First-principles data

At the PBEsol+SOC level, LaCePt2In6 (Amm2) shows a net spin moment of 0.07 μB/atom.
According to SevenNet-0 (machine-learned potential), TiPdGe (P-62m, #189) has a min. optical phonon freq. at Γ (imag. as negative) of 50.68 cm^-1.